Simulation summary

cubic yttrium oxide, Au on the Y site (site 1 of 2), substituted fraction x = 1/16 by optPBE-vdW (remark: doubtful: it includes the strain energy of another functional's geometry) -> substitutional energy 10.60 eV
triclinic HgRb [P-1] by HSE06 -> D(E) averaged from about 0.4 eV below to about 0.4 eV above EF 0.482 states/eV per atom
AgCu2MnSe4 [I-42m] by SevenNet-0 (machine-learned potential) -> C44 17.42 GPa, VRH Poisson's ratio 0.380
Ni₃Sr₂, thin film exposing the (110) face, approximately 9 Å thick, with Ca on the outermost Sr sites by PBEsol -> work function Φ 3.22 eV
SrLa2 [P-3m1] by HSE06 -> calculated band gap 0.00 eV
tetragonal Al₄CuNi₅ [P4/mmm], (101) face, thickness t = 11.3 Å by LDA -> D(E) averaged from about 0.2 eV below to about 0.2 eV above EF 0.529 states/eV per atom
Lu2NbVO8 [I-4m2] by SCAN+rVV10 -> E_onset (α = 10 μm⁻¹) 4.133 eV, power reflection coefficient at 589 nm 14.19 %, refractive index n (λ = 589 nm) 2.209, k at 589 nm 0.000, refractive index n (λ = 193 nm) 2.289, k at 193 nm 1.059
tetragonal Al₅LaRh [P4/mmm], Zn on the Al site (3-fold site), substituted fraction x = 1/20 by mBEEF (remark: doubtful: it includes the strain energy of another functional's geometry) -> substitutional energy 0.51 eV
Li3CuCl4 [R3m], O substituting for Cl (site 4 of 4), 1 in 16 by r2SCAN+rVV10 -> total spin magnetic moment of the cell 1 μB, largest on-site spin moment 0.348 μB
tetragonal AgSr₂Zn [P4/mmm], (110) face, thickness t = 10.9 Å by HSE06 (remark: doubtful: it includes the strain energy of another functional's geometry) -> surface formation energy 0.51 J m⁻²
hexagonal Pt₂ScZn [P6₃/mmc], neutral antisite Sc on the Pt sublattice, 32-atom host supercell, chemical potentials taken from the elemental phases by PET-MAD-S 1.6 (machine-learned potential) -> defect formation energy 0.69 eV
tetragonal NbW₇ [P4/mmm], Hf on the Nb site, substituted fraction x = 1/4 by TM -> D(E) averaged from about 0.4 eV below to about 0.4 eV above EF 0.397 states/eV per atom
Zr6FeNi [Fmmm] by PBEsol+DMFT -> maximum PM-phase persistent d-shell moment 0.533 μB, maximum instantaneous local moment of a d shell 1.784 μB, quasiparticle mass enhancement 1.227
monoclinic Al₂Cu₂S₃Te [C2] by M05 -> calculated largest energy gap near the Fermi level 3.425 eV, calculated energy gap between occupied and unoccupied states 3.425 eV
tetragonal CuSTl [P4/nmm] by GW (G₀W₀@PBEsol) -> calculated direct gap Eg,dir 1.070 eV
tetragonal gallium(III) telluride (Ga₂Te₃) [I4₁md], Si on the Ga site, substituted fraction x = 1/12 by MACE-MPA-0 (machine-learned potential) -> substitutional energy 0.92 eV